1. La1 Pb1 Pd2 (P4/mmm, no. 123): PET-OMAD-S (machine-learned potential) (remark: doubtful: the cell and its end members may not have kept one structure) ΔE_mix vs. Pm-3m LaPb3 and Pm-3m LaPd3 -8.797 meV atom⁻¹